GGA-PBEsol gives Ta3Fe3BiSb2 (P3m1) a bulk modulus K of 184 GPa.
r2SCAN+rVV10 predicts that monoclinic Ag2S2O5 (No. 14) has a cell volume per atom of 14 A^3/atom.
r²SCAN gives Ti2Mn3Si (P63/mmc) a bulk modulus K of 107 GPa.
HSE06 gives orthorhombic MgSiO3 (No. 51) a computed VBM–CBM gap of 5.8 eV. Measurements on MgSiO3 (enstatite, Pbca) find a band gap of 8.8 eV (300 K, normal-incidence specular reflectance).
r²SCAN gives orthorhombic TaVGe2 (No. 63) a largest atomic magnetic moment of 0.97 μB, a net magnetization of 0.00 T, an absolute DOS spin polarization at EF of 0.00 % and a ferromagnetic stabilization energy relative to the lowest competing magnetic order of -22 meV per magnetic atom.
r²SCAN gives monoclinic ScAl3O6 (No. 15) a total magnetic moment per atom of 0.0 μ_B/atom.
r²SCAN gives tetragonal HfAl4GeSb (No. 129) a cell volume per atom of 19 A^3/atom.
r²SCAN gives cubic MoAl12 (No. 204) an enthalpy of formation of -0.1 eV atom⁻¹.
r²SCAN predicts that tetragonal W5Si (No. 129) has a bulk modulus K of 300 GPa.
r2SCAN+rVV10 predicts that tetragonal Sb2SiS5 (No. 107) has a cell volume per atom of 25 A^3/atom.
HSEsol predicts that orthorhombic Na6Li5Cu3SnTe9 (No. 20) has a cell volume per atom of 25 A^3/atom.
r²SCAN predicts that the (101) face of orthorhombic BaCO3 (No. 59) has a surface energy of 0.4 J/m².